[r2SCAN with HSE06's shift] a-Te77Si11Ge6Sb6 (remark: a learned potential made the glass; this method failed a lab check: Tauc gap, between like materials): calculated optical band gap (Tauc) = 0.657 eV
[r2SCAN+rVV10] a-Te46Sb34As20 (remark: a learned potential made the glass): mass density = 5.744 g/cm^3, Young's modulus (Y) = 22.2 GPa, mean coordination number (MCN) = 2.72, mean nearest-neighbour bond distance = 2.804 angstrom, ΔEf = 0.0432 eV per atom
[DFT-r2SCAN] a-Zr0.53Hf0.32Si0.15O1.04N0.64 (remark: a learned potential made the glass): εs = 22.2
[r2SCAN with HSE06's shift] a-SiO2-Al2O3 (molar ratio 77.3:22.7) (remark: a learned potential made the glass): calculated optical band gap (Tauc) = 6.47 eV, real part of the refractive index at 633 nm = 1.513
[r2SCAN+rVV10] amorphous Zr56Al17Hf17Y10 oxide (remark: a learned potential made the glass): mass density = 5.886 g/cm^3, Young's modulus (Y) = 140 GPa, average cation coordination = 6.17, mean nearest-neighbour bond distance = 2.104 angstrom, ΔEf = -3.63 eV per atom
[r2SCAN+rVV10] a-SiO2-P2O5-SrO-Al2O3 (molar ratio 72.6:8.4:15.6:3.4) (remark: a learned potential made the glass): mass density = 2.731 g/cm^3, Young's modulus (Y) = 62.4 GPa, average cation coordination = 4.43, mean nearest-neighbour bond distance = 1.835 angstrom, ΔEf = -2.96 eV per atom
[DFT-r2SCAN] a-B2O3-BaO-SiO2 (molar ratio 44.9:47.8:7.2) (remark: a learned potential made the glass): εs = 8.57
[r2SCAN with HSE06's shift] a-SnO2-ZnO-Ga2O3-MgO (molar ratio 41.9:36.6:7.5:14) (remark: a learned potential made the glass): real part of the refractive index at 633 nm = 2.002
[r2SCAN+rVV10] a-Al2O3-HfO2-Nb2O5 (molar ratio 41.5:51.9:6.7) (remark: a learned potential made the glass): mass density = 5.896 g/cm^3, Young's modulus (Y) = 153 GPa, average cation coordination = 5.37, mean nearest-neighbour bond distance = 1.951 angstrom, ΔEf = -3.36 eV per atom
[DFT-r2SCAN] a-Si0.44Y0.28Al0.2Ti0.08O1.35N0.28 (remark: a learned potential made the glass): formation energy E_f = -2.878 eV per atom
[r2SCAN with HSE06's shift] a-Al0.56Si0.44O1.38N0.23 (remark: a learned potential made the glass): calculated optical band gap (Tauc) = 5.71 eV, real part of the refractive index at 633 nm = 1.647
[r2SCAN+rVV10] a-Y0.37Al0.35Si0.28O1.41N0.16 (remark: a learned potential made the glass): mass density = 3.800 g/cm^3, Young's modulus (Y) = 116 GPa, average cation coordination = 4.97, mean nearest-neighbour bond distance = 2.012 angstrom, ΔEf = -3.18 eV per atom
[DFT-r2SCAN] a-Ge42S30Se28 (remark: a learned potential made the glass): εs = 13.7
[r2SCAN+rVV10] amorphous In2O3-doped ZnO (22 mol% In2O3) (remark: a learned potential made the glass): mass density = 6.134 g/cm^3, Young's modulus (Y) = 96.3 GPa, average cation coordination = 4.62, mean nearest-neighbour bond distance = 2.054 angstrom, ΔEf = -1.63 eV per atom
[DFT-r2SCAN] a-Ge49Te33Se18 (remark: a learned potential made the glass): εs = 28.3
[r2SCAN+rVV10] a-Se54Ge32As14 (remark: a learned potential made the glass): mass density = 4.450 g/cm^3, Young's modulus (Y) = 21.1 GPa, mean coordination number (MCN) = 2.76, mean nearest-neighbour bond distance = 2.421 angstrom, ΔEf = -0.132 eV per atom
[r2SCAN+rVV10] a-Si36Se36As28 (remark: a learned potential made the glass): mass density = 3.590 g/cm^3, Young's modulus (Y) = 26.5 GPa, mean coordination number (MCN) = 3.00, mean nearest-neighbour bond distance = 2.357 angstrom, ΔEf = -0.163 eV per atom
[r2SCAN with HSE06's shift] a-S46Te35Ge19 (remark: a learned potential made the glass): real part of the refractive index at 1550 nm = 2.977
[DFT-r2SCAN] a-Si0.73B0.27O0.69N0.78 (remark: a learned potential made the glass): εs = 5.67
[r2SCAN+rVV10] a-Al2O3-Y2O3-HfO2-SiO2 (molar ratio 33.1:17.3:28.6:21.1) (remark: a learned potential made the glass): mass density = 4.855 g/cm^3, Young's modulus (Y) = 123 GPa, average cation coordination = 5.19, mean nearest-neighbour bond distance = 1.993 angstrom, ΔEf = -3.44 eV per atom
[DFT-r2SCAN] a-In2O3-Ga2O3-GeO2 (molar ratio 63.9:21.3:14.8) (remark: a learned potential made the glass): εs = 14.1
[DFT-r2SCAN] a-ZnO-SnO2-In2O3-Ga2O3 (molar ratio 38:35.4:15.2:11.4) (remark: a learned potential made the glass): εs = 15.1
[r2SCAN with HSE06's shift] a-TiO2-SiO2 (49 mol% SiO2, balance TiO2) (remark: a learned potential made the glass): calculated optical band gap (Tauc) = 4.48 eV, real part of the refractive index at 633 nm = 1.860
[r2SCAN with HSE06's shift] a-Si0.71Zr0.24Y0.05O0.56N0.95 (remark: a learned potential made the glass): calculated optical band gap (Tauc) = 3.66 eV, real part of the refractive index at 633 nm = 2.074
[r2SCAN with HSE06's shift] a-Sb38Ge30Te21Se11 (remark: a learned potential made the glass; this method failed a lab check: Tauc gap, between like materials): calculated optical band gap (Tauc) = 0.430 eV
[r2SCAN+rVV10] a-C20N34Si46 (2.993 g/cc) (remark: a learned potential made the glass): Young's modulus (Y) = 297 GPa, mean nearest-neighbour bond distance = 1.824 angstrom, ΔEf = -0.574 eV per atom, pressure = -5.2 GPa
[r2SCAN with HSE06's shift] a-Si0.11B0.56H0.33 (1.923 g/cc) (remark: a learned potential made the glass; this method failed a lab check: refractive index): real part of the refractive index at 633 nm = 2.929
[DFT-r2SCAN] Co56B18P18Fe8 metallic glass (remark: a learned potential made the glass): mass density = 7.471 g/cm^3, mean coordination number (MCN) = 11.2, mean nearest-neighbour bond distance = 2.382 angstrom, ΔEf = -0.138 eV per atom
[r2SCAN with HSE06's shift] amorphous Zr66La19Hf15 oxide (remark: a learned potential made the glass): calculated optical band gap (Tauc) = 5.22 eV, real part of the refractive index at 633 nm = 2.123
[DFT-r2SCAN] amorphous As15Ge7Se78 (remark: a learned potential made the glass): εs = 9.44
[r2SCAN+rVV10] a-SiO2-GeO2-Al2O3 (molar ratio 62.2:26.7:11.1) (remark: a learned potential made the glass): mass density = 2.679 g/cm^3, Young's modulus (Y) = 57.9 GPa, average cation coordination = 4.05, mean nearest-neighbour bond distance = 1.678 angstrom, ΔEf = -2.66 eV per atom
[r2SCAN+rVV10] a-Al2O3-Na2O-SiO2 (molar ratio 33.6:22.7:43.8) (remark: a learned potential made the glass): mass density = 2.526 g/cm^3, Young's modulus (Y) = 74.5 GPa, average cation coordination = 4.44, mean nearest-neighbour bond distance = 1.964 angstrom, ΔEf = -2.96 eV per atom